compound, case, theory, remark, result
clean m-HfO₂(1̄11), "C atom (bonded to 2 H, O and C; one of 4 alike) of intact adsorbed Si(OEt)4, θ = 0.76 nm⁻²", PBEsol ΔSCF on r²SCAN+rVV10 geometries, not checked against measurements, "core-level C 1s binding-energy shift (relative to C bonded to 2 H, O and C in gaseous Si(OEt)4) -0.20 eV"
bare Mo(110) surface, "C atom (in C10H24N3W; bonded to 3 H and C; one of 6 alike) of reacted W(NtBu)2(NMe2)2 (split into C10H24N3W (on Mo) and C2H6N (on Mo)), θ = 0.65 nm⁻²", RPBE ΔSCF on r²SCAN+rVV10 geometries, "not checked against measurements; other products may be lower; the hole is probably overscreened in this small cell; a charge-transfer final state, so the main line may lie higher", "core-level C 1s binding-energy shift (relative to C bonded to 3 H and C in gaseous W(NtBu)2(NMe2)2, after adding the adsorbate-free surface's work function) 0.04 eV"
hexagonal La₂O₃(0001) hydroxylated to 10.0 OH groups/nm², "C atom (in CH3Al; bonded to 3 H and Al) of the adsorbed product of the step O-H* + O-AlMe2* → (O)2AlMe* + CH4 (earlier: AlMe3 monomer binds at O-H and loses Me as CH4), θ = 0.83 nm⁻²", r²SCAN ΔSCF on r²SCAN+rVV10 geometries, "not checked against measurements; one of several forms of this termination; the surface is metastable, as it has a lower form; the product may have lower forms; a little less sure, as it converged slowly", core-level C 1s binding-energy shift (relative to C bonded to 3 H and Al in gaseous AlMe3) -2.18 eV; final-state (screening) part of the C 1s shift (relative to C bonded to 3 H and Al in gaseous AlMe3) -0.87 eV
bare Cu(111) surface, "C atom (in C8H13Pt; bonded to 3 H and C) of the adsorbed product of the step Pt(MeCp)Me3 → Pt(MeCp)Me2* + Me*, θ = 1.14 nm⁻²", PBEsol ΔSCF on r²SCAN+rVV10 geometries, "not checked against measurements; the product may have lower forms; the hole is probably overscreened in this small cell; a charge-transfer final state, so the main line may lie higher", "core-level C 1s binding-energy shift (relative to C bonded to 3 H and C in gaseous Pt(MeCp)Me3, after adding the adsorbate-free surface's work function) -0.38 eV"
"SiO₂(101) (α-cristobalite, single SiOH: 4.9 nm⁻²)", "C atom (in a molecule with no bond to the surface; bonded to 3 H and Si; one of 3 alike) of intact adsorbed trimethyl(pyrrolidino)silane, θ = 0.61 nm⁻²", HSE06 ΔSCF on r²SCAN+rVV10 geometries, not checked against measurements, core-level C 1s binding-energy shift (relative to C bonded to 3 H and Si in gaseous SiMe3(NC4H8)) 0.05 eV
bare Cu₂O (111) substrate, "C atom (bonded to 3 H and Si; one of 3 alike) of intact adsorbed SiMe3(NMe2), θ = 0.81 nm⁻²", HSE06 ΔSCF on r²SCAN+rVV10 geometries, "not checked against measurements; another termination may be more stable; the surface is metastable, as it has a lower form", core-level C 1s binding-energy shift (relative to C bonded to 3 H and Si in gaseous SiMe3(NMe2)) -0.15 eV
wurtzite ZnO(101̄0) bearing 11.9 F per nm² after fluorination, "C atom (in C2H6Al; bonded to 3 H and Al, and to Zn of the surface) of reacted AlMe2Cl (split into C2H6Al (on F, O and Zn) and Cl (on Zn)), θ = 0.75 nm⁻²", PBEsol ΔSCF on r²SCAN+rVV10 geometries, "not checked against measurements; the surface is metastable, as it has a lower form; other products may be lower", core-level C 1s binding-energy shift (relative to C bonded to 3 H and Al in gaseous AlMe2Cl) 0.20 eV
bare Ru(0001), "C atom (bonded to H, 2 C and Co; C-C 1.42 to 1.43 Å, C-Co 2.09 Å; one of 5 alike) of intact adsorbed CoCp2, coverage 0.99 per nm²", PBEsol ΔSCF on r²SCAN+rVV10 geometries, "not checked against measurements; may be in another magnetic state; a charge-transfer final state, so the main line may lie higher", "core-level C 1s binding-energy shift (relative to C bonded to 4 H in gaseous CH4, after adding the adsorbate-free surface's work function) -1.01 eV"